Calculations on the Tl_Si defect in Si (charge 0, spin 1/2, about C3v symmetry, nucleus: Si with 3 Si at 2.32 to 2.35 Å and 1 Tl at 2.53 Å, 4.14 Å from the atom with the most spin, mean of 3 alike) with HSE06 (remark: probably depends on the cell's size; the isotropic part lacks core polarization) yield a principal ²⁹Si hyperfine value (smallest in size) of -4.39 MHz, a principal ²⁹Si hyperfine value (middle in size) of 6.11 MHz and a principal ²⁹Si hyperfine value (largest in size) of 6.76 MHz.